DFT results

Al substituting for Cu at the metastable form of the coincidence interface of Al-terminated θ-CuAl2(001) with Ta-terminated WC-type TaN(0001) (interface area per antisite atom 1.08 nm², commensurate at 3:15 surface cells, 15° twist, TaN strains 0.1% / -3.7%) was studied in RPBE (remark: not checked against measurements; an idealized interface, with no sites tried inside the TaN; the clean interface may be only metastable), where its segregation energy from a substitutional site in bulk CuAl2 (negative if bound) (most stable site) equals -0.91 eV.

Within PBEsol (partly with r2SCAN force constants) + T-matrix and Boltzmann transport, La on Ga's site in β-Ga2O3 [C2/m] (octahedral Ga site, neutral, 1e20 defects/cm³) (remark: the same calculation in r2SCAN missed its lab check; the longest shear waves are probably too slow) is found to have a mean phonon-defect scattering rate (1 THz) of 6.8 ns⁻¹.

Within r2SCAN+rVV10, La-doped m-Hf0.75Zr0.25O2 (P21/c), 12.5 cat% La, with 3.12% compensating O vacancies (fully relaxed Hf21Zr7La4O62 supercell, one special quasi-random structure) is found to have a mean static permittivity (at fixed strain) of 19.0, a lowest principal static permittivity (at fixed strain) of 16.5, a middle principal static permittivity (at fixed strain) of 19.6 and a highest principal static permittivity (at fixed strain) of 21.1.

Within HSE06 ΔSCF on r2SCAN geometries, a metal with a share of the trapped electrons at an O vacancy holding one H (charge -1; with two electrons trapped on metals) in amorphous In-Ga-Zn-O (In:Ga:Zn = 4:1:1) (remark: not checked against measurements; a learned potential made the glass; most sites may ionize in a larger cell; some sites aren't minima in HSE06; some sites include a lasting rearrangement of the glass; most sites are probably less stable than at charge +1) is found to have a scatter (1σ) of the core-level In 3d binding-energy shift (over 13 sites where that is In) of 0.24 eV.

gaseous RhMeF2 (name: difluoro(methyl)rhodium) was studied in ωB97M-V//ωB97X-D3(BJ), where its Rh 4d share of the extra electron's orbital in the relaxed anion equals 79 %, its F 2p share of the extra electron's orbital in the relaxed anion equals 10 %, its Rh 5s share of the extra electron's orbital in the relaxed anion equals 6 % and its root-mean-square radius of the extra electron's orbital in the relaxed anion equals 1.2 Å.

Sr-doped m-Hf0.25Zr0.75O2 (P21/c), 3.12 cat% Sr, with 1.56% compensating O vacancies (fully relaxed Zr24Hf7SrO63 supercell, one special quasi-random structure) was studied in r2SCAN+rVV10 (remark: not checked against measurements), where its shortest edge of the pseudocubic cell equals 5.129 Å, its middle edge of the pseudocubic cell equals 5.234 Å and its longest edge of the pseudocubic cell equals 5.295 Å.

Within r2SCAN+rVV10, HfI4 adsorbed on bare Si(100), with buckled dimers (p(2×2)) (coverage 0.85 per nm², intact) is found to have a net Bader charge on the adsorbate of -0.23 e and a vacuum level shift on adsorption of 0.25 eV.

A Zn atom (bonded to 3 O; 3.89 Å from the defect) at an O vacancy (charge 0; the missing O was bonded to 2 Ga and 1 Zn; nearest metals Ga at 2.1 Å, Ga at 2.4 Å, Zn at 2.6 Å, In at 3.6 Å and In at 3.6 Å) in reduced-density amorphous InGaZnO4 (ρ = 4.75 g cm⁻³) was studied in r2SCAN (remark: such values missed their lab check; a learned potential made the glass), where its quadrupole coupling C_Q of ⁶⁷Zn equals 48.7 MHz and its field-gradient asymmetry η equals 0.41.

Within harmonic transition-state theory on rev-vdW-DF2, the Ru(PF3)(a) → Ru(a) + PF3(a) step on the Ru(0001) slab with a pre-existing P adlayer of 5.9 atoms per nm² (A = 1.02 nm²) (remark: this method missed its lab check on clean surfaces' barriers; the surface itself rearranges; an adsorbed state may be short-lived; the barrier may be too low, as DFT didn't follow the whole path) is found to have a log10 of the backward rate constant in s⁻¹ (300 °C, per site at unit coverages) of 4.0.

Within r2SCAN, the bound H–vacancy pair, with the vacancy on the N site, in molybdenum nitride (MoN) [Pnma] (H at a site neighboring 6 Mo) is found to have a shortest H-Mo distance of 2.16 Å and a distance of H from the nearest ideal N site (a vacated one) of 0.03 Å.

Within PBEsol ΔSCF on r2SCAN+rVV10 geometries, an F atom (bonded to C; one of 3 alike) of intact adsorbed CF3COOH on hydroxylated (-111) surface of monoclinic HfO2 with 2.3 terminal and 2.3 bridging OH groups per nm² (0.76 nm⁻² coverage) (remark: its lab check passed, but had no case like this; at best metastable, as a reacted form is lower; a bond of the surface opens) is found to have a core-level F 1s binding energy (from the vacuum level of the adsorbate-free surface, calibrated to one measured line) of 692.65 eV.

Within HSE06 on r2SCAN+rVV10 geometries, a substrate-free TiO2 film (tetragonal rutile, P42/mnm) with (110) orientation and 4 layers of cations (2×1 slab, coverage of 1 H2O per 38 Å² on each face) (remark: not checked against measurements; sensitive to the arrangement of H; the k-mesh can miss a band edge) is found to have an ionisation energy (mean of both faces) of 7.33 eV, an electron affinity (mean of both faces) of 3.67 eV and a calculated band gap (counting any surface states) of 3.65 eV.

PhSH adsorbed on TiN(111), with a full layer of O in the places of the next N (adsorbed as the whole molecule, 1.08 per square nanometre) was studied in vdW-DF2 (remark: the slab relaxes otherwise than in r2SCAN+rVV10; an idealized termination), where its shortest bond from adsorbate S to surface Ti equals 2.58 Å.

P(Si)-H(i) in beta-Si3N4 (total spin moment of 0 μB in the +2 charge state and 1 μB in the +1 charge state, with a metastable structure in the +2 charge state) was studied in r2SCAN (remark: a lower electronic state was found; it has rearranged away from the named sites; one charge is never the lowest (negative U); the pair isn't bound at some charges; the carrier changes its orbital on the way; one vibration describes it poorly; such barriers missed their lab check, and real ones can be far lower), where its classical capture barrier from the configuration-coordinate curves (hole capture at charge +1) equals 0.41 eV.

The reaction MoO2Cl2 → MoO2Cl* + Cl* at a full inhibitor layer of acetylacetone (enol) (bound by Hacac → C5H7O2* + ½ H2; 2.7 per nm²) on W(110) (clean surface) (1.48 nm² periodic slab, gas held at 10 Pa) was studied in transition-state theory on rev-vdW-DF2//r2SCAN+rVV10 (remark: not checked against measurements; from a constrained structure, not a true saddle; the top may be a constrained point on the way into the layer; with estimated vibrations), where its log10 of the rate constant of the reaction from the adsorbed state in s⁻¹ (400 °C) equals 5.2.

Within rev-vdW-DF2, solid Zn(tmeda)(C3H9SiTe)2 (C3H9SiTe has SMILES C[Si](C)(C)[Te-]) (molecular crystal, P21/c, Z = 4 (primitive cell), ordered model of the disordered structure) is found to have a mean Zn-Te bond length of 2.593 Å, a mean Zn-N bond length of 2.206 Å, a shortest intermolecular H-H contact of 2.22 Å, a shortest intermolecular C-H contact of 2.85 Å and a shortest intermolecular C-C contact of 3.47 Å.

a single hafnium atom substituted into the copper lattice 1.2 Å beneath the (110) face was studied in rev-vdW-DF2 (remark: this method missed its lab check on pure metals), where its substitution energy (Hf taken from solid Hf, Cu returned to solid Cu) equals 0.03 eV and its segregation energy (from the like site 3.7 Å deep, negative if this site is favored) equals -0.27 eV.

missing O atom near the interface of amorphous SiO2 with amorphous InGaZnO4 (at a depth of 2.2 Å in amorphous InGaZnO4 from interface 1) was studied in HISS (remark: one site in one model; shallow levels aren't counted; a lower structure may be missing), where its stable charge with the Fermi level at the VBM of amorphous InGaZnO4 equals 2 e and its stable charge with the Fermi level at the CBM of amorphous InGaZnO4 equals 0.00 e.

Within r2SCAN, the (111) intrinsic stacking fault in a random fcc Ir0.833Ru0.167 alloy (no segregation) (remark: this method missed its lab check) is found to have a fault energy of 337 mJ/m².

Within r2SCAN+rVV10, Mg/V co-substituted AlN in the layered hexagonal phase, kept flat, with cation-site fractions of 16.7% and 8.33%, respectively (fully relaxed Al36Mg8V4N48 supercell, one special quasi-random structure) (remark: not checked against measurements) is found to have an energy relative to the wurtzite phase of 137.0 meV per formula unit.

Within r2SCAN on r2SCAN+rVV10 geometries, the reaction Ti-O + H2O → Ti-OH + H-O of one molecule with one Ti-O bond in amorphous TiSi2O6 (at one 1.8 Å bond picked as typical, with the attacked Ti bonded to 5 O, and the leaving O to 1 Si and 1 Ti at an angle of 123° to the bond) (remark: the same calculation in r2SCAN+rVV10 missed its lab check on reaction energies; a learned potential made the glass; other bonds change too; the search is unsure in glasses with a metal; the attacked bond doesn't fully break) is found to have a reaction energy (from the free gas and the empty glass, negative if favourable) of 0.07 eV.

Within r2SCAN + T-matrix and Boltzmann transport, N on O's site in alpha-Al2O3 [R-3c] (charge -1, no free-carrier scattering, 1e20 defects/cm³) (remark: this method missed its lab check on dopants that give free carriers; the defect's scattering is probably a little low) is found to have a mean phonon-defect scattering rate (2 THz) of 0.022 ns⁻¹, a mean phonon-defect scattering rate (3 THz) of 0.13 ns⁻¹, a mean phonon-defect scattering rate (4 THz) of 0.50 ns⁻¹, a mean phonon-defect scattering rate (6 THz) of 5.4 ns⁻¹, a mean phonon-defect scattering rate (8 THz) of 25 ns⁻¹ and a mean phonon-defect scattering rate (12 THz) of 72 ns⁻¹.

the aqueous half-reaction [Fe(NH3)6]³⁺ + e⁻ ⇌ [Fe(NH3)6]²⁺ was studied in LC-ωPBE-D3(BJ)/SMD//B3LYP-D4 with no outer waters and a literature proton hydration energy (remark: the same calculation in ωB97M-V/SMD missed its lab check; the method's mean absolute error on like measurements is 0.44 V), where its standard reduction potential vs SHE equals 0.69 V.

Within a collision-limit estimate on r2SCAN-D4//PBE0-D3(BJ) with Lindemann falloff, the gas-phase reaction CH3N(CH3)CH2CHNCH3 → CH3N(CH3)CH2CHN + CH3 (remark: not checked against measurements) is found to have a log10 of an upper bound on the rate constant in s⁻¹ (300 °C, in 100 Pa of N2) of -6.3.

The reaction O-H* + Ru(EtCp)2 → O-Ru(EtCp)* + EtCpH (Ru(EtCp)2 = bis(ethylcyclopentadienyl)ruthenium) at a full inhibitor layer of aniline (bound by aniline + OH* → C6H6N* + H2O; 3.9 per nm²), less one molecule per cell, on amorphous Ta2O5 with 4.7 OH/nm² (supercell area of 1.27 nm²) was studied in ωB97M-V//r2SCAN+rVV10 (remark: not checked against measurements; crowded by its periodic images; from a constrained structure, not a true saddle; one patch of a glass that a learned potential made; the slab has a lower form), where its activation barrier (from the adsorbed state) equals 1.25 eV.

the aqueous cleavage of the Si-O bond of Si(OH)3-OSi(OH)3 (a cluster model of SiO2) by H3PO4 with H3O⁺ (3 further explicit waters, etchant at 1 mol/L, its parts already together, an alternative to the lowest path found, associative path) was studied in r2SCAN-D4/SMD//B3LYP-D4 (remark: this method missed its lab check), where its Gibbs energy barrier at 25 °C (largest rise from the reactants or any minimum reached first) equals 62.9 kJ/mol.

A Ga atom (bonded to 4 O; 2.62 Å from the defect) at interstitial H (charge -1; as a hydroxyl; nearest metals Ga at 2.5 Å, Ga at 2.6 Å, In at 2.7 Å, In at 2.7 Å and In at 2.8 Å) in amorphous In-Ga-Zn-O (In:Ga:Zn = 2:1:1) was studied in HSE06 on r2SCAN geometries (remark: such values missed their lab check; a learned potential made the glass; metals trap two of the electrons, and in HSE06 such forms are almost never as stable as charge +1; includes a lasting rearrangement of the glass), where its quadrupole coupling C_Q of ⁷¹Ga equals 12.0 MHz.

Within r2SCAN-D4//PBE0-D3(BJ), the gas-phase reaction ZnCl(OiPr) → ZnHCl + Me2CO (remark: not checked against measurements) is found to have a reaction enthalpy at 298 K of 69.8 kJ/mol.

An O atom (bonded to 3 In; to 4 In without the defect; 3.07 Å from the defect) at an O vacancy holding one H (charge -1; as H on metal; the missing O was bonded to 3 In; nearest metals In at 2.1 Å, In at 2.4 Å, In at 2.5 Å, In at 3.2 Å and In at 3.6 Å) in In2O3 in the amorphous phase was studied in r2SCAN (remark: not checked against measurements; a learned potential made the glass; it may ionize in a larger cell; metals trap two of the electrons, and in HSE06 such forms are almost never as stable as charge +1; includes a lasting rearrangement of the glass; without the cell's charged background, about 0.2 eV higher per unit of positive charge; with the core hole its sign may differ), where its initial-state O 1s binding-energy shift (relative to its element's mean in the defect-free film) equals -0.50 eV and its initial-state O 1s binding-energy shift (relative to the same atom without the defect) equals -0.58 eV.

Within PBE0-D3(BJ)//ωB97X-D3(BJ), the gas-phase dissociative ionization e⁻ + WOBr → WO⁺ + Br + 2 e⁻ (remark: not checked against measurements) is found to have a thermochemical threshold energy at 0 K of 11.84 eV.

Sr-doped m-ZrO2 (P21/c), 3.12 cat% Sr, with 1.56% compensating O vacancies (-1% biaxial strain relative to the polar phase's (001) plane, lowest-energy orientation for this phase, one Zr31SrO63 SQS cell) was studied in PBEsol (remark: not checked against measurements), where its energy relative to the polar Pca21 film equals -30.3 meV per formula unit.

Within DD-RSH-CAM, Ta on Ge's site in cristobalite-like GeSe2 [I-42d] (remark: a further charge may be stable; this method missed its lab check) is found to have a highest stable charge of 1 e and a lowest stable charge of -2 e.